First-principles data

formula & symmetry & theory & result \\
\hline
Ba4PdPtBr2 & No. 10 & r2SCAN+rVV10 & Ba–Pt nearest-neighbor distance 3.12 angstrom; Ba–Pd nearest-neighbor distance 3.15 angstrom; Ba–Br nearest-neighbor distance 3.47 angstrom \\
WCrP2 & Imm2 & r2SCAN & Cr–P nearest-neighbor distance 2.39 angstrom; W–P nearest-neighbor distance 2.43 angstrom \\
YbNb(BO3)2 & No. 148 & r2SCAN & B–O nearest-neighbor distance 1.38 angstrom; Nb–O nearest-neighbor distance 2.10 angstrom; Yb–O nearest-neighbor distance 2.33 angstrom \\
Y6Fe & No. 62 & r2SCAN & Y–Fe nearest-neighbor distance 2.65 angstrom \\
Fr2NaLaAt6 & Fm-3m & r2SCAN+rVV10 & Na–At nearest-neighbor distance 3.14 angstrom; La–At nearest-neighbor distance 3.21 angstrom; Fr–At nearest-neighbor distance 4.49 angstrom \\
RbMgAlSb2 & No. 12 & r2SCAN+rVV10 & Al–Sb nearest-neighbor distance 2.69 angstrom; Mg–Sb nearest-neighbor distance 2.80 angstrom; Rb–Sb nearest-neighbor distance 3.73 angstrom \\
Na3Sc2RhO6 & No. 12 & r2SCAN & Rh–O nearest-neighbor distance 2.11 angstrom; Sc–O nearest-neighbor distance 2.12 angstrom; Na–O nearest-neighbor distance 2.36 angstrom \\
AgPuF5 & No. 15 & r2SCAN+U & Pu–F nearest-neighbor distance 2.12 angstrom; Ag–F nearest-neighbor distance 2.33 angstrom \\
VMo2S4 & No. 12 & r2SCAN & Mo–S nearest-neighbor distance 2.37 angstrom; V–S nearest-neighbor distance 2.47 angstrom \\
Rb2TlNiF6 & No. 148 & r2SCAN+U & Ni–F nearest-neighbor distance 1.94 angstrom; Tl–F nearest-neighbor distance 2.19 angstrom; Rb–F nearest-neighbor distance 2.84 angstrom \\
Sr2Pd3Zn2 & No. 12 & r2SCAN & Pd–Zn nearest-neighbor distance 2.57 angstrom; Sr–Zn nearest-neighbor distance 3.08 angstrom \\
Ag2Cl3 & No. 15 & r2SCAN+rVV10 & Ag–Cl nearest-neighbor distance 2.51 angstrom \\
La2Ir4AlGe3 & No. 115 & r2SCAN & Ir–Ge nearest-neighbor distance 2.49 angstrom; Ir–Al nearest-neighbor distance 2.52 angstrom; La–Ir nearest-neighbor distance 3.23 angstrom \\
MnSn2Cl6 & No. 136 & r2SCAN+U+rVV10 & Mn–Cl nearest-neighbor distance 2.54 angstrom; Sn–Cl nearest-neighbor distance 2.81 angstrom \\
KEuP3O9 & P-6c2 & r2SCAN & P–O nearest-neighbor distance 1.49 angstrom; Eu–O nearest-neighbor distance 2.49 angstrom; K–O nearest-neighbor distance 2.78 angstrom \\
VPdPt & Cmcm & r2SCAN & V–Pt nearest-neighbor distance 2.68 angstrom; V–Pd nearest-neighbor distance 2.72 angstrom \\